Simulation summary

crystal, space group, system, theory, remark, density of states within about 0.4 eV of the Fermi energy [states/eV per atom]
Ti3Se5, P-1, "I substituting for Se (site 3 of 5), 1 in 20", GFN1-xTB (tight binding), -, 2.511
double perovskite Ba2CaReO6, I4/m, -, HSE, -, 0.403
La3YSb4, Cmmm, -, rev-vdW-DF2, -, 0.183
TiAl3-type Pd3In, I4/mmm, -, DFT-LDA, "doubtful: the average over energy may be far from the value at the Fermi level itself, and can even change the other way", 0.582